Calculated properties

When the (010) surface of HfZrO4 (Pc) (10.1 Å film) is calculated with SCAN, the CBM depth below vacuum is 3.5 eV.
When the (110) ordered Al0.5In0.5N surface (P4/mmm, tetragonal) (4.4 Å film) is calculated with MACE-MPA-0 (machine-learned potential), the specific surface energy is 0.6 J/m2.
We ran hybrid DFT (HSE06) on the (11-20) Si3Ge2Sn surface (P3m1, trigonal) (4.0 Å film, hydrogen-capped) and found that its CBM depth below vacuum is 2.7 eV.
When a neutral Hf-on-Si antisite in HfSiC2 (R3m, rhombohedral) (under +2.25% of biaxial strain in the (0001) plane (on the ordered crystal's own axes), 28-atom cell, from the pure elements) is calculated with DFT (PBE), the formation energy E_f is -1.0 eV.